DFT results

With r2SCAN, we obtain for La incorporated on the Hf sublattice (La(Hf)) in ferroelectric orthorhombic hafnium dioxide (net spin 2 μB at charge +1 and 1 μB at charge 0, in a metastable form at charge 0) (remark: the same atoms are lower as another defect; from an extrapolated curve; such barriers missed their lab check, and real ones can be far lower) a classical capture barrier from the configuration-coordinate curves (hole capture at charge 0) of 0.17 eV and a Marcus capture barrier (hole capture at charge 0) of 0.17 eV.
With HSE06, we obtain for a Ge–vacancy defect pair (Ge(Al)–V(O)) in alpha-aluminium oxide (net spin 1 μB at charge -2 and 0 μB at charge -3) (remark: the same atoms are lower as another defect; such barriers missed their lab check, and real ones can be far lower) a classical capture barrier from the configuration-coordinate curves (electron capture at charge -2) of 0.01 eV and a Marcus capture barrier (electron capture at charge -2) of 0.01 eV.
Calculations on Pd on Ge's site in diamond-cubic Ge (space group Fd-3m) (net spin 1 μB at charge -1 and 0 μB at charge -2) with DD-r2SCAN (remark: the spin is unsure; the carrier changes its orbital on the way; from an extrapolated curve; such barriers missed their lab check, and real ones can be far lower) yield a classical capture barrier from the configuration-coordinate curves (hole capture at charge -2) of 0.56 eV.
Calculations on vanadium incorporated on the Zr sublattice in monoclinic zirconium oxide (net spin 1 μB at charge +2 and 0 μB at charge +1) with r2SCAN (remark: the same atoms are lower as another defect; one charge would lose its carrier to a band; the host also self-traps holes; from an extrapolated curve; such barriers missed their lab check, and real ones can be far lower) yield a classical capture barrier from the configuration-coordinate curves (hole capture at charge +1) of 0.32 eV and a Marcus capture barrier (hole capture at charge +1) of 0.33 eV.
Calculations on Co incorporated on the Y sublattice (Co(Y)) in cubic yttrium(III) oxide (on the Y site with 6 O neighbours at a mean 2.28 Å, net spin 3 μB at charge -1 and 2 μB at charge -2, in a metastable form at charge -1) with r2SCAN (remark: a real capture probably passes through an excited state; one vibration describes it poorly; the carrier changes its orbital on the way; from an extrapolated curve; such barriers missed their lab check, and real ones can be far lower) yield a classical capture barrier from the configuration-coordinate curves (electron capture at charge -1) of 0.14 eV and a Marcus capture barrier (electron capture at charge -1) of 0.08 eV.
With HISS, we obtain for Zr incorporated on the Mg sublattice (Zr(Mg)) in MgO (magnesia) (net spin 0 μB at charge +2 and 1 μB at charge +1) (remark: the carrier changes its orbital on the way; from an extrapolated curve; such barriers missed their lab check, and real ones can be far lower) a classical capture barrier from the configuration-coordinate curves (electron capture at charge +2) of 0.17 eV.
With HSE06, we obtain for Pd on Cd's site in zinc-blende CdTe (space group F-43m) (net spin 3 μB at charge +1 and 2 μB at charge 0) (remark: from an extrapolated curve; such barriers missed their lab check, and real ones can be far lower) a classical capture barrier from the configuration-coordinate curves (electron capture at charge +1) of 1.35 eV.
With r2SCAN, we obtain for a vacancy of O in wurtzite BeO (space group P63mc) (net spin 0 μB at charge 0 and 1 μB at charge -1) (remark: one charge is never the lowest (negative U); from an extrapolated curve; such barriers missed their lab check, and real ones can be far lower) a classical capture barrier from the configuration-coordinate curves (electron capture at charge 0) of 0.07 eV and a Marcus capture barrier (electron capture at charge 0) of 0.08 eV.
Calculations on C on Si's site next to Cl on C's site in 4H-SiC (space group P63mc) (on the hexagonal site of C and the quasi-cubic site of Si, net spin 0 μB at charge +3 and 1 μB at charge +2, in a metastable form at charge +2) with DD-r2SCAN (remark: such barriers missed their lab check, and real ones can be far lower) yield a classical capture barrier from the configuration-coordinate curves (hole capture at charge +2) of 0.19 eV and a Marcus capture barrier (hole capture at charge +2) of 0.23 eV.
Calculations on a Hf–W defect pair (Hf(In)–W(In)) in InGaZnO4 (IGZO) (space group #10) (with its cations ordered, on the In site with 6 O neighbours at a mean 2.19 Å and the In site with 6 O neighbours at a mean 2.19 Å, net spin 1 μB at charge +3 and 2 μB at charge +2, in a metastable form at charge +3) with HISS (remark: the pair isn't bound at some charges; from an extrapolated curve; such barriers missed their lab check, and real ones can be far lower) yield a classical capture barrier from the configuration-coordinate curves (electron capture at charge +3) of 0.02 eV.
With HSE06, we obtain for Hg incorporated on the Ti sublattice (Hg(Ti)) in tetragonal strontium titanium oxide (space group #140) (net spin 0 μB at charge 0 and 1 μB at charge -1, in a metastable form at charge 0) (remark: one charge is never the lowest (negative U); depends on the cell's size; may include a distortion of the host itself; such barriers missed their lab check, and real ones can be far lower) a classical capture barrier from the configuration-coordinate curves (electron capture at charge 0) of 0.23 eV, a Marcus capture barrier (electron capture at charge 0) of 0.32 eV, a classical capture barrier from the configuration-coordinate curves (hole capture at charge -1) of 0.00 eV and a Marcus capture barrier (hole capture at charge -1) of 0.00 eV.
Calculations on a S–H defect pair (S(N)–H(i)) in GaN (gallium(III) nitride) (net spin 0 μB at charge +2 and 1 μB at charge +1) with DD-r2SCAN (remark: one charge is never the lowest (negative U); the pair isn't bound at some charges; from an extrapolated curve; such barriers missed their lab check, and real ones can be far lower) yield a classical capture barrier from the configuration-coordinate curves (electron capture at charge +2) of 0.04 eV, a Marcus capture barrier (electron capture at charge +2) of 0.04 eV and a Marcus capture barrier (hole capture at charge +1) of 1.23 eV.
Calculations on antisite N on the B sublattice (N(B)) in hexagonal boron nitride (net spin 1 μB at charge +1 and 0 μB at charge 0) with HISS (remark: such barriers missed their lab check, and real ones can be far lower) yield a classical capture barrier from the configuration-coordinate curves (hole capture at charge 0) of 0.55 eV and a Marcus capture barrier (hole capture at charge 0) of 0.53 eV.
Calculations on Fe incorporated on the Hf sublattice (Fe(Hf)) in hafnon (hafnium orthosilicate) (net spin 6 μB at charge 0 and 5 μB at charge -1) with HISS (remark: the spin is unsure; from an extrapolated curve; such barriers missed their lab check, and real ones can be far lower) yield a classical capture barrier from the configuration-coordinate curves (hole capture at charge -1) of 0.02 eV and a Marcus capture barrier (hole capture at charge -1) of 0.02 eV.
Calculations on Fe incorporated on the La sublattice (Fe(La)) in A-lanthanum(III) oxide (net spin 4 μB at charge -1 and 3 μB at charge -2) with r2SCAN (remark: it has rearranged away from the named sites; a real capture probably passes through an excited state; one vibration describes it poorly; from an extrapolated curve; such barriers missed their lab check, and real ones can be far lower) yield a classical capture barrier from the configuration-coordinate curves (electron capture at charge -1) of 0.17 eV and a Marcus capture barrier (electron capture at charge -1) of 0.10 eV.
With HSE06, we obtain for Ag on Ga's site in zinc-blende GaP (space group F-43m) (net spin 2 μB at charge 0 and 1 μB at charge -1) (remark: the spin is unsure; from an extrapolated curve; such barriers missed their lab check, and real ones can be far lower) a classical capture barrier from the configuration-coordinate curves (hole capture at charge -1) of 0.26 eV.
With r2SCAN, we obtain for Ru on Ti's site in rutile TiO2 (space group P42/mnm) (net spin 2 μB at charge +2 and 3 μB at charge +1) (remark: depends on the cell's size; such barriers missed their lab check, and real ones can be far lower) a classical capture barrier from the configuration-coordinate curves (electron capture at charge +2) of 0.74 eV.
Calculations on N incorporated on the O sublattice (N(O)) in ordered Hf0.5Zr0.5O2 (space group #7) (on the O site with 1 Hf + 2 Zr neighbours at a mean 2.11 Å, net spin 0 μB at charge +3 and 1 μB at charge +2, in a metastable form at charge +2) with DD-r2SCAN (remark: it has rearranged away from the named sites; a lower electronic state was found; the carrier changes its orbital on the way; one vibration describes it poorly; from an extrapolated curve; such barriers missed their lab check, and real ones can be far lower) yield a classical capture barrier from the configuration-coordinate curves (electron capture at charge +3) of 0.00 eV.
Calculations on Na incorporated on the In sublattice (Na(In)) in bixbyite indium sesquioxide (space group #206) (on the In site with 6 O neighbours at a mean 2.18 Å, net spin 1 μB at charge -1 and 0 μB at charge -2) with DD-r2SCAN (remark: one charge is never the lowest (negative U); the carrier changes its orbital on the way; such barriers missed their lab check, and real ones can be far lower) yield a classical capture barrier from the configuration-coordinate curves (electron capture at charge -1) of 0.05 eV and a Marcus capture barrier (electron capture at charge -1) of 0.10 eV.
With HSE06, we obtain for interstitial H next to interstitial O in β-Ga2O3 (space group C2/m) (net spin 1 μB at charge +2 and 0 μB at charge +1) (remark: the pair isn't bound at some charges; such barriers missed their lab check, and real ones can be far lower) a classical capture barrier from the configuration-coordinate curves (electron capture at charge +2) of 0.34 eV.
With HSE06, we obtain for a Sn–vacancy defect pair (Sn(Ga)–V(As)) in GaAs (gallium(III) arsenide) (net spin 0 μB at charge +2 and 1 μB at charge +1) (remark: one charge is never the lowest (negative U); the carrier changes its orbital on the way; from an extrapolated curve; such barriers missed their lab check, and real ones can be far lower) a classical capture barrier from the configuration-coordinate curves (electron capture at charge +2) of 0.01 eV.
Calculations on antisite In on the P sublattice (In(P)) in InP (indium(III) phosphide) (net spin 2 μB at charge 0 and 1 μB at charge -1) with r2SCAN (remark: from an extrapolated curve; such barriers missed their lab check, and real ones can be far lower) yield a classical capture barrier from the configuration-coordinate curves (electron capture at charge 0) of 0.00 eV and a classical capture barrier from the configuration-coordinate curves (hole capture at charge -1) of 0.43 eV.
Calculations on the H interstitial (H(i)) in 2H-molybdenum(IV) sulfide (net spin 0 μB at charge +1 and 1 μB at charge 0) with r2SCAN (remark: one vibration describes it poorly; such barriers missed their lab check, and real ones can be far lower) yield a classical capture barrier from the configuration-coordinate curves (hole capture at charge 0) of 0.01 eV.
Calculations on a vacancy–H defect pair (V(N)–H(i)) in beta-silicon nitride (on the N site with 3 Si neighbours at a mean 1.73 Å, net spin 0 μB at charge +2 and 1 μB at charge +1) with HISS (remark: one charge is never the lowest (negative U); one vibration describes it poorly; such barriers missed their lab check, and real ones can be far lower) yield a classical capture barrier from the configuration-coordinate curves (hole capture at charge +1) of 0.58 eV and a Marcus capture barrier (hole capture at charge +1) of 0.21 eV.
Calculations on Re incorporated on the Al sublattice (Re(Al)) in AlN (aluminum nitride) (net spin 2 μB at charge +2 and 1 μB at charge +1) with HSE06 (remark: from an extrapolated curve; such barriers missed their lab check, and real ones can be far lower) yield a classical capture barrier from the configuration-coordinate curves (electron capture at charge +2) of 2.32 eV.
With r2SCAN, we obtain for La on Ca's site in CaF2 (space group Fm-3m) (net spin 0 μB at charge -1 and 1 μB at charge -2) (remark: one charge would lose its carrier to a band; such barriers missed their lab check, and real ones can be far lower) a classical capture barrier from the configuration-coordinate curves (electron capture at charge -1) of 0.35 eV and a Marcus capture barrier (electron capture at charge -1) of 0.35 eV.
With HISS, we obtain for an Al–Pt defect pair (Al(Si)–Pt(Si)) in Si (silicon) (net spin 0 μB at charge +1 and 1 μB at charge 0) (remark: from an extrapolated curve; such barriers missed their lab check, and real ones can be far lower) a classical capture barrier from the configuration-coordinate curves (electron capture at charge +1) of 1.15 eV and a classical capture barrier from the configuration-coordinate curves (hole capture at charge 0) of 0.17 eV.
With HISS, we obtain for a vacancy–H defect pair (V(Ge)–H(i)) in zinc-blende Si0.5Ge0.5 (space group #216) (an ordered alloy, net spin 1 μB at charge 0 and 0 μB at charge -1) (remark: the same atoms are lower as another defect; the spin is unsure; such barriers missed their lab check, and real ones can be far lower) a classical capture barrier from the configuration-coordinate curves (electron capture at charge 0) of 0.75 eV, a Marcus capture barrier (electron capture at charge 0) of 0.02 eV and a Marcus capture barrier (hole capture at charge -1) of 0.11 eV.